crystal  space group  system  theory  result
Ag2Mg2Fe(PO4)3  C2/c  temperature: 300  r²SCAN+U  Γ_4ph/Γ_total of heat-carrying phonons at room temperature (r2SCAN+U, BTE) 12.6 %; phonon mean free path at 50% cumulative lattice thermal conductivity at room temperature (BTE, r2SCAN+U) 3.6 nm
orthorhombic ScRh3Ga2  Cmmm, #65  -  r²SCAN  modulus of elasticity in shear 75 GPa; E 198 GPa
rhombohedral TaNb3O6  R-3, #148  temperature: 300, grain: 50, mass of: Nb, mass: 181.0  Boltzmann equation in r²SCAN, with Nb's mass set to 181  directionally averaged κ_L at room temperature from the r2SCAN phonon BTE with one element's mass altered 13.96 W/(m K); lattice thermal conductivity along the most conductive direction at room temperature (BTE, r2SCAN, atomic mass of one element changed) 14.72 W/(m K); minimum over directions of the lattice thermal conductivity κ_l at room temperature from r2SCAN Boltzmann transport with mass substitution on one element 13.58 W/(m K); κ_L,max/κ_L,min at room temperature (r²SCAN, BTE, mass of one element modified) 1.08; r2SCAN BTE isotope-pure κ_ph at room temperature, averaged over directions, with one element assigned a different mass 13.97 W/(m K); r²SCAN BTE mode-averaged phonon linewidth normalized by frequency at room temperature with mass substitution on one element 0.77 %
triclinic ZrWO5  P-1, #2  -  r²SCANh  ε(0) 32.0
monoclinic CsSn2I5  C2/m, #12  -  r²SCAN+rVV10  crystallographic density D_x 4.69 g/cm³; decomposition energy (negative if stable) 40 meV/atom; crystal binding energy relative to isolated atoms 2.67 eV per atom
orthorhombic CsGaSCl2(010)  Pnma, #62  -  r²SCAN  surface energy γ 0.21 J m⁻²
CoGa4Al  I4/mcm  -  r²SCAN  percentage of the positive CTE contribution offset by negative-Grüneisen modes at room temperature (r2SCAN) 0.00 %; α_V/3 at room temperature (r2SCAN, full QHA) 17.6 ppm/K; mean linear CTE (300–1000 K) mismatch with 8 × 10⁻⁶/K (r2SCAN) 8.6 ppm/K
orthorhombic RuIr2ZnGa2Ge2  Pnn2, #34  -  GGA-PBEsol  net magnetization 0.00 μB per atom
tetragonal MgZnCl4(100)  I4_1cd, #110  -  r²SCAN  surface energy γ 0.21 J m⁻²
orthorhombic PbBrCl(101)  Pnma, #62  -  r²SCAN  surface energy γ 0.21 J m⁻²
orthorhombic Cs2ZnSn  Cmcm, #63  temperature: 300  Boltzmann equation in r²SCAN  average lattice thermal conductivity at room temperature (r2SCAN) 0.52 W/(m K); lowest directional κ_L at room temperature (r2SCAN, phonon BTE) 0.43 W/(m K); r2SCAN Boltzmann-transport lattice thermal conductivity anisotropy (highest/lowest direction) at room temperature 1.34; mean relative phonon linewidth at room temperature (BTE, r2SCAN) 4.60 %; fractional contribution of intermode tunnelling to κ_ph at room temperature from the phonon Boltzmann equation in r2SCAN 16.00 %
rhombohedral CaY3O2N2  R-3m, #166  -  r²SCAN  volume per atom 14.2 Å³ per atom
hexagonal Dy3ScAlS7  P6_3, #173  NM calculation  r²SCAN+rVV10  formation energy per atom -2.11 eV per atom
monoclinic K5OCl  C2/c, #15  -  r²SCAN+rVV10  net magnetization 0.00 μB per atom
trigonal CuScTe2  P3m1, #156  temperature: 300  Boltzmann equation in r²SCAN  direction-averaged lattice contribution to the thermal conductivity at room temperature from Boltzmann transport theory at the r2SCAN level 3.67 W/(m K); lowest directional κ_L at room temperature (r2SCAN, phonon BTE) 3.09 W/(m K); r2SCAN Boltzmann-transport lattice thermal conductivity anisotropy (highest/lowest direction) at room temperature 1.29; mean relative phonon linewidth at room temperature (BTE, r2SCAN) 2.75 %; fractional contribution of intermode tunnelling to κ_ph at room temperature from the phonon Boltzmann equation in r2SCAN 2.73 %
LaAl3O6  C2/m  temperature: 300, mass of: Al, mass: 58.9  Boltzmann equation in r²SCAN, with Al's mass set to 58.9  share of κ_lat due to interband phonon tunnelling at room temperature (r2SCAN, Boltzmann equation, mass substitution on one element) 2.94 %; 4-phonon to total scattering rate ratio τ_4ph⁻¹/τ_tot⁻¹ for heat-carrying modes with one element's mass rescaled (phonon BTE, r2SCAN, 300 K) 3.3 %; Λ_50 at room temperature (phonon BTE, r2SCAN, mass of one element changed) 22.9 nm; r2SCAN phonon thermal conductivity in the a direction at room temperature from Boltzmann transport theory with one element's mass artificially altered 14.43 W/(m K); b-direction κ_ph at room temperature from the Peierls–Boltzmann equation at the r²SCAN level, with one element assigned a different atomic mass 12.78 W/(m K); r²SCAN Boltzmann transport lattice thermal conductivity κ_lat along c at room temperature with an artificial mass for one element 11.38 W/(m K)